Q: What does r2SCAN+rVV10 give for a freestanding (101)-oriented HfO2 thin film 8 cation layers thick, cut from the ferroelectric orthorhombic Pca2_1 phase (c-axis polarization, 1×2 surface periodicity, positive face gaining and negative face losing 1 O²⁻ per 73 Å²) (remark: the same calculation in HSE06 missed its lab check; the k-mesh can miss a band edge)?
A: The depth of the bulk valence band maximum below the vacuum level of the positive polar face is 7.18 eV and the IP (bulk VBM, P⁻ surface) is 6.55 eV.

Q: What does r2SCAN+rVV10 give for an M-phase (P21/c) ZrO2 (111) film with 8 layers of metal ions and vacuum on both sides (4 O replaced by 2 F apiece on each surface per 49 Å² cell) (remark: the same calculation in HSE06 missed its lab check; the k-mesh can miss a band edge)?
A: The E_vac − E_VBM(bulk) averaged over both surfaces is 9.79 eV.

Task: estimate the HSE06 on r2SCAN+rVV10 geometries result for a free-standing (100) film of 6 cation layers cut from rutile (P42/mnm) TiO2 (at -2% biaxial strain, bare) (remark: this method missed its lab check; the k-mesh can miss a band edge).
Answer: E_vac − E_VBM(bulk) averaged over both surfaces 8.66 eV

Q: What does r2SCAN+rVV10 give for an M-phase (P21/c) Hf0.5Zr0.5O2 (111) film with 3 layers of metal ions and vacuum on both sides (clean surfaces, Hf and Zr occupying alternate lattice planes) (remark: the same calculation in HSE06 missed its lab check; the k-mesh can miss a band edge)?
A: The E_vac − E_VBM(bulk) averaged over both surfaces is 7.29 eV.

Q: What does one-shot HSE06 on r2SCAN+rVV10 orbitals and geometries give for the 3-cation-layer free-standing (110) slab of NaCl-type MgO (Fm-3m) (no adsorbates) (remark: not checked against measurements; the k-mesh can miss a band edge)?
A: The average ionization potential of the two surfaces is 5.44 eV, the mean electron affinity of the two faces is 2.72 eV and the theoretical energy gap (counting any surface states) is 2.72 eV.

Q: What does one-shot HSE06 on r2SCAN+rVV10 orbitals and geometries give for a freestanding (001)-oriented HfO2 thin film 6 cation layers thick, cut from the ferroelectric orthorhombic Pca2_1 phase (polar along c, 1×2 in-plane supercell, 2 ion pairs adsorbed (OH⁻ on the positive side, H⁺ on the negative side), 2 substitutional aluminum on hafnium sites and 1 oxygen vacancy per 52 Å² supercell, dopants in the cation plane nearest the negative polar surface) (remark: not checked against measurements; sensitive to the arrangement of H; the k-mesh can miss a band edge)?
A: The IE (positive polar face) is 7.65 eV, the ionization potential (IP) of the negative polar face is 6.86 eV, the electron affinity χ of the positively poled surface is 2.09 eV, the electron affinity χ of the negatively poled surface is 1.31 eV and the theoretical energy gap (counting any surface states) is 5.56 eV.